Calculations on LiMn2FeO6 in R3 with derived from r2SCAN+U and from harmonic phonons (PBEsol) yield a volumetric heat capacity at 298 K (PBEsol, harmonic approximation) of 3.34 MJ/(m³·K).
With derived from r2SCAN and from harmonic phonons (PBEsol), we obtain for Li2Ti2CO2 in R-3m a volumetric heat capacity at 298 K (PBEsol, harmonic approximation) of 3.22 MJ/(m³·K).